Computed values

Compound, Space group, System, Method, Remark, Result
interstitial H in amorphous In-Zn oxide (In:Zn = 1:1), -, "charge -1, as a hydroxyl whose O is bonded to Zn at 2.04 Å, Zn at 2.12 Å, Zn at 2.21 Å, with the next O 2.39 Å from H", DFT (r2SCAN), a learned potential made the glass; this method's wavenumbers just missed their lab check, harmonic ν(O-H) 3641 cm⁻¹; O-H bond length 0.972 Å; Bader charge on H 0.58 e
perovskite BaTiO3 with 1 Ba replaced by Ca in a supercell of 8 formula units, -, "stress-free, space group R3m, pseudocubic axes a ≤ b ≤ c, single domain at 0 K and fixed strain", r2SCAN+rVV10 with PBEsol's Born charges and ε∞, "this method missed its lab check; functionals disagree over twofold along one direction; functionals give different space groups; the cell is polar, so this may be a frozen ferroelectric's response", "smallest principal static dielectric constant εs,min 33.1; intermediate principal component of the diagonalized static dielectric tensor 85.7; largest principal static dielectric constant 85.7"
amorphous InGaZnO4 (cooled at 270 K/ps), -, "Zn atom (bonded to 4 O; to 5 O without the defect; 2.23 Å from the defect) at an O vacancy (charge 0; the missing O was bonded to 2 In, 1 Ga and 1 Zn; nearest metals Ga at 1.5 Å, Zn at 2.2 Å, In at 2.3 Å, In at 2.8 Å and Ga at 3.3 Å)", LAK on r2SCAN geometries, such values missed their lab check; a learned potential made the glass, ⁶⁷Zn NQCC (C_Q) 28.7 MHz
"Sc-doped wurtzite GaN with Sc on 16.7% of cation sites, filling adjacent (0001) planes one after another", -, "stress-free, Ga40Sc8N48 cell, single domain", DFT-LDA, not checked against measurements, elastic modulus C11 326 GPa; elastic modulus C12 133 GPa; elastic modulus C13 113 GPa; elastic modulus C33 341 GPa; elastic modulus C44 71 GPa
rutile SnO2, P42/mnm, "iron dopant on a tin site (Fe_Sn), charge +1, spin 3/2, about D2h symmetry, nucleus: Sn with 6 O at 2.04 to 2.12 Å, 3.17 Å from the atom with the most spin, mean of 2 alike", r2SCAN on HSE06 geometries, the ground state is unsure; the isotropic part lacks core polarization, Fermi contact term of the ¹¹⁹Sn hyperfine interaction -71.7 MHz; ¹¹⁹Sn dipolar hyperfine coupling T (A∥ = a_iso + 2T) -4.14 MHz
AlMe3 adsorbed on amorphous Al2O3 with 7.2 OH per nm², -, "coverage 0.90 per nm², intact", RPA@PBEsol//r2SCAN+rVV10, "not checked against measurements; one small patch, and a learned potential made the glass; counts from the monomer, though the vapour can be largely dimers; the surface is metastable, as it has a lower form; at best metastable, as a reacted form is lower in r2SCAN+rVV10; a bond of the surface opens", E_ads (negative for stable adsorption) -1.61 eV
pair of neutral Sc and Mo atoms in vacuum, -, "lowest electronic state found, positive if the Mo end is positive", scalar-relativistic r2SCAN, -, dipole moment at R = 0.6 Å -2.14 D; dipole moment at R = 0.7 Å -1.83 D; dipole moment at R = 0.8 Å -1.11 D; dipole moment at R = 0.9 Å 0.83 D; dipole moment at R = 1 Å 1.04 D; dipole moment at R = 1.1 Å 0.91 D
RhAl, Pm-3m, "in shear on (112) along [-1-11], other stresses relaxed", DFT (PBEsol), the same calculation in r2SCAN missed its lab check, theoretical strength in shear τth (first local maximum of the Cauchy stress) 13.4 GPa